{"compound": "Cl substituting for one Al atom in the outermost atomic layer of Al-terminated Al₃Ta(110)", "system": "Cl does not stay on-site when relaxed", "method": "rev-vdW-DF2", "height of the chlorine atom over the uppermost atoms of the pristine surface [Å]": 1.18, "distance of Cl from the ideal lattice position [Å]": 1.93, "d_min(Cl–Al) [Å]": 2.22, "Cl Bader charge [e]": -0.80, "Δr_max (host atoms) [Å]": 0.23}
{"compound": "Cl-substituted ZrSi₂(021) (Si-terminated, one Si → Cl, site depth 5.6 Å)", "system": "axes c < a < b", "method": "rev-vdW-DF2", "height of the chlorine atom over the uppermost atoms of the pristine surface [Å]": -5.62, "distance of Cl from the ideal lattice position [Å]": 0.30, "d_min(Cl–Zr) [Å]": 2.60, "d_min(Cl–Si) [Å]": 2.81, "Cl Bader charge [e]": -0.85, "Δr_max (host atoms) [Å]": 0.49}
{"compound": "interstitial chlorine just below the silicon-terminated (112) surface of tetragonal MoSi₂", "system": "areal chlorine concentration 1.2 nm⁻², lowest-energy configuration with the atom 2.15–4.3 Å below the surface", "method": "rev-vdW-DF2", "remark": "metastable, as a structure with a displaced host atom lies over 1 eV lower", "height of the chlorine atom over the uppermost atoms of the pristine surface [Å]": -4.20, "d_min(Cl–Mo) [Å]": 2.22, "d_min(Cl–Si) [Å]": 2.22, "Cl Bader charge [e]": -1.11}
{"compound": "Cl_ad on the (100) face of Rh", "system": "1.7 Cl/nm², most stable site", "method": "rev-vdW-DF2", "height of the chlorine atom over the uppermost atoms of the pristine surface [Å]": 1.62, "d_min(Cl–Rh) [Å]": 2.52, "Cl Bader charge [e]": -0.39}
{"compound": "Cl-substituted ScSi(010) (Sc-terminated, one Sc → Cl, site depth 4.8 Å)", "system": "axes c < a < b, Cl relaxes off the site", "method": "rev-vdW-DF2", "remark": "metastable, as a structure with a displaced host atom lies over 1 eV lower", "height of the chlorine atom over the uppermost atoms of the pristine surface [Å]": -3.80, "distance of Cl from the ideal lattice position [Å]": 1.02, "d_min(Cl–Si) [Å]": 2.35, "d_min(Cl–Sc) [Å]": 2.84, "Cl Bader charge [e]": -0.83, "Δr_max (host atoms) [Å]": 0.62}
{"compound": "single Cl-for-Si substitution 3.0 Å under the mixed Co–Si termination of CoSi(100)", "method": "rev-vdW-DF2", "height of the chlorine atom over the uppermost atoms of the pristine surface [Å]": -2.68, "distance of Cl from the ideal lattice position [Å]": 0.35, "d_min(Cl–Co) [Å]": 2.14, "Cl Bader charge [e]": -0.51, "Δr_max (host atoms) [Å]": 0.47}
{"compound": "single chlorine solute atom on a substitutional site 3.0 Å below the (101̄0) surface of ruthenium", "method": "rev-vdW-DF2", "height of the chlorine atom over the uppermost atoms of the pristine surface [Å]": -3.51, "distance of Cl from the ideal lattice position [Å]": 0.51, "d_min(Cl–Ru) [Å]": 2.37, "Cl Bader charge [e]": -0.43, "Δr_max (host atoms) [Å]": 0.08}
{"compound": "single chlorine solute atom on a substitutional site 2.2 Å below the (111) surface of iridium", "method": "rev-vdW-DF2", "height of the chlorine atom over the uppermost atoms of the pristine surface [Å]": -1.46, "distance of Cl from the ideal lattice position [Å]": 0.73, "d_min(Cl–Ir) [Å]": 2.32, "Cl Bader charge [e]": -0.23, "Δr_max (host atoms) [Å]": 0.19}
{"compound": "transition state of chlorine in-diffusion at the silicon-terminated NiSi₂(111) surface", "system": "chlorine coverage 2.0 nm⁻², connecting the most favorable sites on the surface and at most 2.58 Å beneath it", "method": "rev-vdW-DF2", "remark": "the saddle leads to a state with a displaced host atom", "height of the chlorine atom over the uppermost atoms of the pristine surface [Å]": -2.22, "d_min(Cl–Ni) [Å]": 2.15, "d_min(Cl–Si) [Å]": 2.15, "Cl Bader charge [e]": -0.82}